First-principles data

r2SCAN0 predicts that O16PdSrZr7 (space group No. 1) (NSP calculation) has a theoretical smallest direct band-gap energy E_g,dir of 4.97 eV and a calculated density of 5.73 g/cm³.
r2SCAN meta-GGA predicts that Mg2NSc6 (space group No. 225) has a total magnetic moment per atom of 0.00 μB/atom.
the study of adsorption in HSE06+D4 (starting from r2SCAN+rVV10's structures) gives a MgSe2Zn(112) slab (space group No. 115) an energy change on oxygen adsorption using the HSE06 hybrid functional with Grimme's D4 dispersion of 1.42 eV, an energy change on sulfur adsorption using the HSE06 hybrid functional with Grimme's D4 dispersion of 0.41 eV and a HSE06+D4 adsorption energy difference (O minus S) of 1.015 eV.
r2SCAN meta-GGA gives WC-type NbN (space group P-6m2) a calculated density of 8.17 g/cm³, a decomposition energy (negative if stable) of 7 meV/atom, a cohesive energy of 6.93 eV per atom and a Fermi-level density of states of 0.08 per eV per atom. Experimentally, NbN (fcc, Fm-3m) has a density of 8.47 g/cm³. Experimentally, NbN (phase not stated) has a cohesive energy of 347 kcal/mol.
r2SCAN meta-GGA predicts that Ba2P3Pa (space group No. 12) has an elastic shear modulus of 32 GPa and a Young's modulus E of 82 GPa.
DFT-LDA gives an antimony arsenide(01-12) slab (space group No. 160) a surface energy of 0.46 J m⁻².
the study of doping limits (r2SCAN, against HSE06's band edges) predicts that F2O12Sr3Ta4 (space group No. 166) has an E_CBM − E_pin for n-type doping of 0.30 eV and a Fermi-level limit for hole doping, measured upward from the top of the valence band of 2.36 eV.
r2SCAN meta-GGA predicts that a Cu5LiS42Si6Y18(11-20) slab (space group No. 146) has a surface energy of 0.69 J m⁻².
r2SCAN meta-GGA predicts that AgNY3 (space group No. 62) has a bulk modulus of 90 GPa.
r2SCAN meta-GGA gives Rh2O3(II)-type alumina a total magnetic moment per atom of 0.00 μB/atom.
r2SCAN meta-GGA predicts that CoSi2Y2 (space group No. 12) has an elastic shear modulus of 70 GPa and a Young's modulus E of 169 GPa.
DD-r2SCANH with spin-orbit coupling predicts that Zn5Te4S (space group Imm2) has a theoretical E_gap of 2.08 eV.
GGA-PBEsol predicts that Ta3Ru5B2 (space group P4/mbm) has an elastic shear modulus of 168 GPa and a Young's modulus E of 428 GPa.
HSE06 hybrid DFT predicts that Al4F3Ge2HO9 (space group No. 7) has a theoretical E_gap of 6.29 eV.
r2SCAN+rVV10 predicts that a La3SrTe4(201) slab (space group No. 65) has an electron work function of 2.80 eV.
DD-r2SCANH with spin-orbit coupling predicts that InPSZn (space group No. 160) has a theoretical E_gap of 1.92 eV.
a hydrogen-like model (on r2SCAN+rVV10's band mass) predicts that Na on Ge's site in Ge8Te7Se (space group R3m) (remark: a hydrogen-like estimate) has a DD-RSH-CAM acceptor ionisation energy of the defect, measured from the valence band edge of 0.00 eV and a deepest defect level from the nearest band edge (DD-RSH-CAM) of 0.00 eV.
r2SCANh predicts that HfO16Ti7 (space group No. 44) (NSP calculation) has a cell volume per atom of 10.6 Å³/atom.
r2SCAN meta-GGA gives a neutral S vacancy in LiS2Sc (space group No. 166) (μ_S at the S-rich limit) an energy of formation of 4.46 eV.
the study of doping limits (r2SCAN+rVV10, against HSE06's band edges) predicts that potassium metathioborate (space group No. 167) has an E_CBM − E_pin for n-type doping of 0.76 eV.
r2SCAN meta-GGA gives L12 yttrium trialuminide a mean formation energy of a set of vacancies of 1.30 eV.
HSE06 hybrid DFT gives O32Sn3TiZr12 (space group No. 217) a theoretical E_gap of 5.36 eV.
r2SCAN+rVV10 predicts that a neutral Se vacancy in Ag2S3SeSnZn (space group No. 8) (μ_Se at the Se-rich limit) has an energy of formation of 1.46 eV.
r2SCAN meta-GGA gives CaZnPb (space group P63/mmc) a formation energy from the elements of -0.45 eV per atom.